{"compound": "orthorhombic NiCu6Ru2", "space_group": "Immm, orthorhombic", "method": "PET-OMat-S (machine-learned potential)", "vt (polycrystal) [km/s]": 2.344, "ΘD (elastic) [K]": 340.3}
{"compound": "HgMoNiIr", "space_group": "I4/mmm", "method": "PET-OMat-S (machine-learned potential)", "vt (polycrystal) [km/s]": 2.139, "ΘD (elastic) [K]": 286.9}